First-principles data

r²SCAN run on Bi5Fe2O12 [C2/m] finished: mean absorption of a small sphere in water from 400 to 700 nm = 11.8 μm² per μm³
r2SCAN+rVV10 run on BiInS2 [No. 11] finished: mean absorption of a small sphere in water from 400 to 700 nm = 7.2 μm² per μm³
r²SCAN run on Fe2MnSi [No. 225] finished: mean absorption of a small sphere in water from 400 to 700 nm = 8.2 μm² per μm³
r²SCAN run on Al2OSc4 [No. 139] finished: mean absorption of a small sphere in water from 400 to 700 nm = 20.3 μm² per μm³
r²SCAN run on CoScSn [No. 62] finished: mean absorption of a small sphere in water from 400 to 700 nm = 14.6 μm² per μm³
GGA-PBEsol run on CO5Ti4 [No. 12], wavelength: 633, thickness: 10 finished: mean absorption of a small sphere in water from 400 to 700 nm = 11.4 μm² per μm³, mean absorption of a small sphere in water from 700 to 1350 nm = 14.9 μm² per μm³, mean ε2 of the transitions between bands from 800 to 2500 nm = 9.4
r²SCAN run on Ca3Zn4Ge4 [Immm], wavelength: 920, thickness: 10 finished: mean absorption of a small sphere in water from 400 to 700 nm = 8.5 μm² per μm³, mean absorption of a small sphere in water from 700 to 1350 nm = 3.3 μm² per μm³, mean ε2 of the transitions between bands from 800 to 2500 nm = 15.5
r²SCAN run on CrTe6Ti3 [No. 12], wavelength: 633, thickness: 10 finished: mean absorption of a small sphere in water from 400 to 700 nm = 14.3 μm² per μm³, mean absorption of a small sphere in water from 700 to 1350 nm = 7.3 μm² per μm³, mean ε2 of the transitions between bands from 800 to 2500 nm = 19.2
r2SCAN+rVV10 run on In6Se7 [No. 11] finished: mean absorption of a small sphere in water from 400 to 700 nm = 6.2 μm² per μm³
r²SCAN run on Nb2FeCo3 [P63/mmc] finished: mean absorption of a small sphere in water from 400 to 700 nm = 10.5 μm² per μm³
GGA-PBEsol run on η-carbide-type OPd2Zr4, wavelength: 633, thickness: 10 finished: mean absorption of a small sphere in water from 400 to 700 nm = 14.1 μm² per μm³, mean absorption of a small sphere in water from 700 to 1350 nm = 5.1 μm² per μm³, mean ε2 of the transitions between bands from 800 to 2500 nm = 40.9